DD-PBE0 run on palmierite-type strontium orthovanadate, +2% biaxial strain in the (10-10) plane finished: calculated band gap = 6.20 eV; vs experiment: unstrained Sr3V2O8 (rhombohedral, R-3m): optical gap 3.85 eV (fundamental absorption boundary, optical absorption)
DFT (LDA) run on Mn1 Pd2 Sc4 Zn1 (R-3m) finished: calculated band gap = 0.00 eV
DFT-PBEsol run on As4 In7 P1 Sb2 (R3m), +4.5% biaxial strain in the (10-10) plane finished: calculated band gap = 0.00 eV
DD-r2SCANH run on WAlO4 (C2/m), +2% biaxial strain in the (100) plane finished: calculated band gap = 2.64 eV
GFN1-xTB (tight binding) run on Ge5 Si3 (R3m), +3% biaxial strain in the (0001) plane finished: calculated band gap = 0.15 eV
hybrid DFT (HSE06) run on ZnGa2SnO6 (R3) finished: calculated band gap = 3.74 eV
DFT (LDA) run on Ba2In6Cd (P-3m1) finished: calculated band gap = 0.00 eV
DFT (LDA) run on Sn3S2Se4 (P3m1) finished: calculated band gap = 0.52 eV